Calculated properties

DFT-PBE run on SmHfSi [I4/mmm], at 3 gigapascals finished: change in volume = -4.164 %
DFT-PBEsol run on CoAlO3 [R-3], at 9 gigapascals finished: change in volume = -3.226 %
DFT-PBE run on Ag3CuCl2Br2 [R-3m], at 3 GPa finished: change in volume = -5.666 %
DFT (r2SCAN) run on Hf2ZrMoN4 [P4mm], at 2 gigapascals finished: change in volume = -0.754 %
DFT-PBEsol run on copper scandium oxide [P-6m2], at 7.5 gigapascals finished: change in volume = -4.463 %
DFT-PBEsol run on Pb2Si6CGe7 [P3m1], at 1.5 gigapascals finished: change in volume = -2.005 %
DFT-PBEsol run on RbLuAsI [R3m], at 2 gigapascals finished: change in volume = -5.850 %
rev-vdW-DF2 run on InBN2 [R32], at 8 gigapascals finished: change in volume = -10.73 %
DFT (r2SCAN) run on CdHg3Zn2O6 [P3m1], at 9 GPa finished: change in volume = -7.961 %
PBE+D3(BJ) run on Na2La2SbCl5 [I4/mmm], at 6 gigapascals finished: change in volume = -16.92 %
PBE+D3(BJ) run on Mg3H4Se5 [P-3m1], at 6 gigapascals finished: change in volume = -13.38 %
DFT (r2SCAN) run on CuInSn [I4mm], at 1 GPa finished: change in volume = -1.665 %